Formula & Space group & Theory & Energy of mixing from BaNb2O6 and BaSb2O6 in the C2/m structure [meV/atom] \\
\hline
BaNbSbO6 & Cm & HSE06 hybrid DFT & 23.70 \\